DFT results

Within GGA-PBEsol, the point defect Sb(P) in BaScP₂O₈ (space group P3̄m1, trigonal) (site fraction 1/6) is found to have a density of electronic states g(E) within roughly 0.4 eV on either side of the Fermi level of 0.702 states/eV per atom.

Within rev-vdW-DF2, RhSe2O8 (space group C2/m) is found to have a magnetic moment per atom of 0.09 μB per atom.

Within r²SCAN, a neutral W vacancy (site 1 of 2) in WMo (space group P4/nmm) (32-atom cell) is found to have a density of electronic states g(E) within roughly 0.4 eV on either side of the Fermi level of 0.504 states/eV per atom.

Within r²SCAN, As substituting for Sb in Ga4P3Sb (space group Amm2) (1 in 4) is found to have a calculated largest Eg near the Fermi energy of 0.793 eV and a calculated HOMO-LUMO gap of 0.793 eV.

The point defect Laᵢ⁰ in La₂Pd₆BSn (space group C2/m, monoclinic) (30-atom host supercell, chemical potentials taken from the elemental phases) was studied in GGA-PBEsol, where its defect formation energy equals -0.16 eV.

The point defect V(Se)⁰ (site 1 of 5) in ZrPt₃Se₅Te₃ (space group P3m1, trigonal) (simulation box of 36 atoms) was studied in r2SCAN+rVV10, where its largest atomic shift in the host crystal equals 0.202 Å.

Within r²SCAN, PdPtGe (space group P4/nmm, tetragonal) is found to have a density of electronic states g(E) within roughly 0.4 eV on either side of the Fermi level of 0.180 states/eV per atom, a G_Hill of 42.02 GPa, a Young's modulus E in the Hill approximation of 116.6 GPa, an elastic constant C11 of 219.9 GPa, an elastic constant C12 of 149.8 GPa and an elastic constant C13 of 127.2 GPa.

The point defect Ir(Pt) in PtPd₃P (space group C2/m, monoclinic) (site fraction 1/6) was studied in SG4 (remark: doubtful: it includes the strain energy of another functional's geometry), where its energy of substitution equals 0.66 eV.

Within r²SCAN, a (010) slab of PdCu₅Zn₆ (space group Cmmm, orthorhombic) (17.2 Å thick) is found to have a density of electronic states g(E) within roughly 0.2 eV on either side of the Fermi level of 0.304 states/eV per atom.

The point defect Se(As) (site 3 of 3) in In₄Ga₄As₃Sb₅ (space group Pmm2, orthorhombic) (site fraction 1/6) was studied in DFT-LDA (remark: doubtful: it includes the strain energy of another functional's geometry), where its energy of substitution equals -0.10 eV.

Within optB88-vdW, Sc substituting for Y in Ca3LaY3Te8 (space group R-3m) (1 in 6) is found to have a density of electronic states g(E) within roughly 0.4 eV on either side of the Fermi level of 0.359 states/eV per atom.

Within ωB97X, the point defect S(Cl) (site 1 of 2) in Na₂CdSnCl₆ (space group R3, rhombohedral) (site fraction 1/24) is found to have a calculated HOMO-LUMO gap of 5.587 eV, a total magnetization of the cell of 1 μB and a maximum local spin moment of 0.293 μB.